Computed values

[DFT (r2SCAN)] Cu7BiO12 [Im-3], neutral H interstitial, 40-atom cell: density of states N(E) averaged over approximately E_F ± 0.4 eV = 0.354 states/eV per atom
[rVV10] ordered Hf0.75Ti0.25Bi [No. 59], neutral Bi-on-Ti antisite defect, supercell size: 32 atoms: density of states N(E) averaged over approximately E_F ± 0.4 eV = 0.755 states/eV per atom
[DFT-PBEsol] MoNb2Hf [No. 216], Sc replacing Hf, site fraction 1/8: density of states N(E) averaged over approximately E_F ± 0.4 eV = 1.377 states/eV per atom
[r2SCAN+SOC] Sn2AuLa5 [No. 55]: density of states N(E) averaged over approximately E_F ± 0.4 eV = 0.879 states/eV per atom
[r2SCAN+SOC] Sn3Y5 [No. 193], As replacing Sn, site fraction 1/12: density of states N(E) averaged over approximately E_F ± 0.4 eV = 0.598 states/eV per atom
[DFT (LDA)] Pd5Y2SiGe [No. 99]: density of states N(E) averaged over approximately E_F ± 0.4 eV = 0.352 states/eV per atom, mixing enthalpy with respect to P4/mmm Y2Pd5Si2 and P4/mmm Y2Pd5Ge2 = -1.887 meV per atom
[DFT-PBEsol] Ti2Si3 [No. 194], neutral missing Si atom (7-fold site), supercell size: 40 atoms: density of states N(E) averaged over approximately E_F ± 0.4 eV = 0.627 states/eV per atom
[DFT (r2SCAN)] Ta3V8Au [P3m1]: density of states N(E) averaged over approximately E_F ± 0.4 eV = 0.953 states/eV per atom
[DFT (LDA)] Sn3Si4C3 [No. 1], P replacing C (site 3 of 3), site fraction 1/9: density of states N(E) averaged over approximately E_F ± 0.4 eV = 0.211 states/eV per atom
[MS0] Co3Ni2Cu5 [P3m1]: density of states N(E) averaged over approximately E_F ± 0.4 eV = 0.594 states/eV per atom, spin polarization P close to the Fermi level = -42.53 %, maximum atom-resolved spin moment = 1.930 μ_B
[DFT-PBEsol] Ni2MgCa2O6 [No. 38]: density of states N(E) averaged over approximately E_F ± 0.4 eV = 0.385 states/eV per atom, spin polarization P close to the Fermi level = 12.08 %, maximum atom-resolved spin moment = 0.640 μ_B
[DFT (r2SCAN)] Al6Ni3Co2Ru [No. 10], In replacing Al (site 2 of 3), In doping level: 8.33%: density of states N(E) averaged over approximately E_F ± 0.4 eV = 0.354 states/eV per atom, spin polarization P close to the Fermi level = 16.53 %, maximum atom-resolved spin moment = 0.682 μ_B
[DFT-PBEsol] AlRu3Nb2 [No. 123], neutral Nb-on-Ru antisite defect (8-fold site), supercell size: 24 atoms: density of states N(E) averaged over approximately E_F ± 0.4 eV = 0.509 states/eV per atom
[vdW-DF3-opt2] Mg5Si3 [No. 69], As replacing Si (5-fold site), site fraction 1/12: density of states N(E) averaged over approximately E_F ± 0.4 eV = 0.323 states/eV per atom
[optB88-vdW] Nb3Al4C6 [No. 166], neutral Al-on-Nb antisite defect (site 1 of 2), supercell size: 52 atoms: density of states N(E) averaged over approximately E_F ± 0.4 eV = 0.241 states/eV per atom
[AM05] τ-AlMn [No. 123], Bi replacing Mn, site fraction 1/16: density of states N(E) averaged over approximately E_F ± 0.4 eV = 0.630 states/eV per atom, spin polarization P close to the Fermi level = -33.65 %, total magnetization of the cell = 36.57 μ_B, maximum atom-resolved spin moment = 2.660 μ_B
[hybrid DFT (HSE06)] NiAs-type TiSe [No. 194], Zn replacing Ti, site fraction 1/18: density of states N(E) averaged over approximately E_F ± 0.4 eV = 0.444 states/eV per atom
[DFT (r2SCAN)] Pd4Pt2Y2B [No. 139], Ti replacing Y, Ti doping level: 12.5%: density of states N(E) averaged over approximately E_F ± 0.4 eV = 0.470 states/eV per atom
[r2SCAN+rVV10+SOC] Bi2IrLiO6 [No. 146], Pb replacing Bi (site 1 of 2), site fraction 1/8: density of states N(E) averaged over approximately E_F ± 0.4 eV = 0.359 states/eV per atom
[rVV10] VMoSe2Te2 [No. 156]: density of states N(E) averaged over approximately E_F ± 0.4 eV = 0.299 states/eV per atom, spin polarization P close to the Fermi level = -26.16 %, maximum atom-resolved spin moment = 0.865 μ_B
[BEEF-vdW] W2Co4NiPt [Cmmm]: density of states N(E) averaged over approximately E_F ± 0.4 eV = 0.929 states/eV per atom
[OFR2] Cu4Ba2AsSb3 [No. 21]: density of states N(E) averaged over approximately E_F ± 0.4 eV = 0.351 states/eV per atom
[DFT (r2SCAN)] Ti3Hf2Si4 [No. 14], Al replacing Si (next to 3 Hf, 1 Si and 5 Ti), Al doping level: 12.5%: density of states N(E) averaged over approximately E_F ± 0.4 eV = 0.615 states/eV per atom
[TM] delta-Ni2Al3: density of states N(E) averaged over approximately E_F ± 0.4 eV = 0.294 states/eV per atom